Compound; System; Theory; Remark; Result
Co(CH3C(O)CHC(CH2)O)(acac)2 adsorbed on Al/Co-terminated CoAl(110); acac: acetylacetonate; optB88-vdW//rev-vdW-DF2; "the same calculation in rev-vdW-DF2 missed its lab check; close to its periodic image, so may depend on the cell's size"; formation energy referenced to solid Co and gas-phase CH₄, H₂O and H₂ 12.67 eV
AlH(N(CH₃)₃)* on mixed Al/Ir-terminated IrAl(110); -; optB88-vdW//rev-vdW-DF2; "the same calculation in rev-vdW-DF2 missed its lab check; a bond is so stretched that an adsorbate may be little more than its pieces"; formation energy referenced to solid Al and gas-phase CH₄, NH₃ and H₂ -0.16 eV